Crystal	Space group	Functional	Result
Mn3Sn2V(PO4)6	R3	r2SCAN+U	electron density of states mass 16 m_e; effective density of conduction states at 300 K 1.7e+21 per cm³; distance to the next conduction band of its spin 0.00 eV; distance to the conduction bottom of the other spin 0.85 eV; hole mass 12 m_e; hole density of states mass 4.2 m_e
Ba2TbInS5	Cmc21	r2SCAN+rVV10	electron density of states mass 0.36 m_e; effective density of conduction states at 300 K 5.4e+18 per cm³; distance to the next conduction band 0.30 eV; hole mass 1.3 m_e; hole density of states mass 1.6 m_e; effective density of valence states at 300 K 5.1e+19 per cm³
AgAlBr3Cl	P1	r2SCAN+rVV10	electron density of states mass 0.38 m_e; effective density of conduction states at 300 K 5.8e+18 per cm³; distance to the next conduction band 1.75 eV; hole mass 4.3 m_e; hole density of states mass 5.5 m_e; effective density of valence states at 300 K 3.2e+20 per cm³
BaHgO2	R-3m	r2SCAN	electron density of states mass 0.67 m_e; effective density of conduction states at 300 K 1.4e+19 per cm³; distance to the next conduction band 3.62 eV; hole mass 1.7 m_e; hole density of states mass 5.1 m_e; effective density of valence states at 300 K 2.9e+20 per cm³
TiSeO3F2	P21/c	r2SCAN+rVV10	electron density of states mass 17 m_e; effective density of conduction states at 300 K 1.8e+21 per cm³; distance to the next conduction band 0.00 eV; hole mass 3.7 m_e; hole density of states mass 4.4 m_e; effective density of valence states at 300 K 2.3e+20 per cm³
Ca2Si (dicalcium silicide)	Fm-3m	r2SCAN	electron density of states mass 0.96 m_e; effective density of conduction states at 300 K 2.4e+19 per cm³; distance to the next conduction band 1.34 eV; hole mass 2.1 m_e; hole density of states mass 20 m_e; effective density of valence states at 300 K 2.2e+21 per cm³
TbHoO2Br2	P4mm	r2SCAN+rVV10	electron density of states mass 0.61 m_e; effective density of conduction states at 300 K 1.2e+19 per cm³; distance to the next conduction band 0.38 eV; hole mass 1.7 m_e; hole density of states mass 1.8 m_e; effective density of valence states at 300 K 6e+19 per cm³
K2IrAgH6	P-3m1	r2SCAN	electron density of states mass 1.5 m_e; effective density of conduction states at 300 K 4.7e+19 per cm³; distance to the next conduction band 0.86 eV; hole mass 15 m_e; hole density of states mass 34 m_e; effective density of valence states at 300 K 4.9e+21 per cm³
TlLaP2Se6	P21/c	r2SCAN+rVV10	electron density of states mass 3.7 m_e; effective density of conduction states at 300 K 1.8e+20 per cm³; distance to the next conduction band 0.00 eV; hole mass 1.8 m_e; hole density of states mass 2.4 m_e; effective density of valence states at 300 K 9.5e+19 per cm³
C7H17Cl3NOTa	P-1	r2SCAN+rVV10	electron density of states mass 8.8 m_e; effective density of conduction states at 300 K 6.6e+20 per cm³; distance to the next conduction band 0.03 eV; hole mass 7.3 m_e; hole density of states mass 8.4 m_e; effective density of valence states at 300 K 6.1e+20 per cm³
C10H8Cl2I2N2Pt	C2/c	r2SCAN+rVV10	electron density of states mass 8.3 m_e; effective density of conduction states at 300 K 6e+20 per cm³; distance to the next conduction band 0.00 eV; hole mass 21 m_e; hole density of states mass 13 m_e; effective density of valence states at 300 K 1.1e+21 per cm³
LaHo3S6	P21/m	r2SCAN	electron density of states mass 0.79 m_e; effective density of conduction states at 300 K 1.8e+19 per cm³; distance to the next conduction band 0.62 eV; hole mass 0.68 m_e; hole density of states mass 0.84 m_e; effective density of valence states at 300 K 1.9e+19 per cm³
BaY2ZnS5	I4/mcm	r2SCAN	electron density of states mass 0.57 m_e; effective density of conduction states at 300 K 1.1e+19 per cm³; distance to the next conduction band 0.94 eV; hole mass 0.81 m_e; hole density of states mass 0.77 m_e; effective density of valence states at 300 K 1.7e+19 per cm³
C8H9BrO2	Pnma	r2SCAN+rVV10	electron density of states mass 7.3 m_e; effective density of conduction states at 300 K 4.9e+20 per cm³; distance to the next conduction band 0.00 eV; hole mass 2.8 m_e; hole density of states mass 3.4 m_e; effective density of valence states at 300 K 1.6e+20 per cm³
erniggliite (Tl2SnAs2S6)	-	r2SCAN+rVV10	electron density of states mass 0.39 m_e; effective density of conduction states at 300 K 6.1e+18 per cm³; distance to the next conduction band 1.08 eV; hole mass 1.5 m_e; hole density of states mass 5.5 m_e; effective density of valence states at 300 K 3.3e+20 per cm³
Na5InCl8	Cmmm	r2SCAN+rVV10	electron density of states mass 0.99 m_e; effective density of conduction states at 300 K 2.5e+19 per cm³; distance to the next conduction band 2.34 eV; hole mass 2.9 m_e; hole density of states mass 3.6 m_e; effective density of valence states at 300 K 1.7e+20 per cm³